Simulation summary

| formula | symmetry | functional | relative energy vs. the R3m polymorph [meV/atom] |
|---|---|---|---|
| SiC (carborundum) | P6₃/mmc, no. 194 | MACE-MPA-0 (machine-learned potential) | 895.2 |